r2SCAN gives a Si dangling bond (backed by three C) with added NH2 near the interface of SiO2 on the polar faces of 4H-SiC (model 3) (interface 1 (SiO₂ on the silicon face, (0001), of 4H-SiC), 0.7 Å into the 4H-SiC) (remark: one site in one model; shallow levels aren't counted; a lower structure may be missing; its depth differs with its charge) a charge state stable throughout the bandgap of 4H-SiC of 0.00 e.